Calculated properties

We ran HSE06 on a sheet of TaMoS2Se2 (+4% uniaxial strain along a shortest lattice vector) and found that its calculated band gap is 0.00 eV.
When BaPbAl$_4$Se$_4$Te$_4$ [C222, orthorhombic] (fixed BaCaAl$_4$Se$_4$Te$_4$ cell) is calculated with HSE12, the calculated smallest direct gap is 3.037 eV and the median energy of the optical transitions is 5.703 eV.